Simulation summary

compound	space group	system	method	E(ε) − E(0) [meV atom⁻¹]	uniaxial tensile stress (negative in compression) [GPa]
α-silver gallate	R$\bar{3}$m	under uniaxial strain of -3% in the [1$\bar{1}$00] direction	BEEF-vdW	7.051	-5.792